First-principles data

* orthorhombic Sc₂Ru₃In [Cmmm]: GGA-PBEsol mean density of states in a window of roughly ±0.2 eV centred on EF 0.982 states/eV per atom, GH 70.42 GPa, Young's modulus (Voigt–Reuss–Hill average) 185.3 GPa, Drude plasma energy ħω_p averaged over directions 4.979 eV, direction-averaged resistivity scaling figure of merit (ρ0λ) 8.923 10⁻¹⁶ Ω m², Poisson's ratio from the Hill-averaged bulk and shear moduli 0.316